Computed values

Formula	Space group	Theory	Result
NiNb4Se8	P63/mmc	r²SCAN	Ni–Se nearest-neighbor distance 2.53 Å; Nb–Se nearest-neighbor distance 2.57 Å
YPd2GeSi	P4/nmm	r²SCAN	Pd–Si nearest-neighbor distance 2.35 Å; Pd–Ge nearest-neighbor distance 2.54 Å; Y–Pd nearest-neighbor distance 3.16 Å
Hf2TiNiPd3As4	Pm	r²SCAN	Ni–As nearest-neighbor distance 2.39 Å; Pd–As nearest-neighbor distance 2.46 Å; Ti–As nearest-neighbor distance 2.53 Å; Hf–As nearest-neighbor distance 2.70 Å
MgIr2Cu	C2/m	r²SCAN	Ir–Cu nearest-neighbor distance 2.62 Å; Mg–Ir nearest-neighbor distance 2.68 Å
RbLiMnBr4	P2_1/m	r2SCAN+U+rVV10	Mn–Br nearest-neighbor distance 2.49 Å; Li–Br nearest-neighbor distance 2.50 Å; Rb–Br nearest-neighbor distance 3.36 Å
FeSnF4	P-1	r2SCAN+U	Fe–F nearest-neighbor distance 1.97 Å; Sn–F nearest-neighbor distance 2.12 Å
RbAgPdCl6	P312	r2SCAN+rVV10	Pd–Cl nearest-neighbor distance 2.33 Å; Ag–Cl nearest-neighbor distance 2.70 Å; Rb–Cl nearest-neighbor distance 3.22 Å
TiSbSe3	Pnma	r2SCAN+rVV10	Ti–Se nearest-neighbor distance 2.51 Å; Sb–Se nearest-neighbor distance 2.65 Å
Y4Ru2Pt	R-3m	r²SCAN	Y–Ru nearest-neighbor distance 2.91 Å; Y–Pt nearest-neighbor distance 2.97 Å
Hf3VFe8	R3m	r²SCAN	nearest-neighbour Fe–Fe distance 2.44 Å; Hf–Fe nearest-neighbor distance 2.83 Å; V–Fe nearest-neighbor distance 2.86 Å
La3MgIn2	P-3m1	r²SCAN	La–In nearest-neighbor distance 3.34 Å; La–Mg nearest-neighbor distance 3.43 Å
Sr3Pt2Sn2	Pbcm	r²SCAN	Pt–Sn nearest-neighbor distance 2.74 Å; Sr–Pt nearest-neighbor distance 3.10 Å; Sr–Sn nearest-neighbor distance 3.26 Å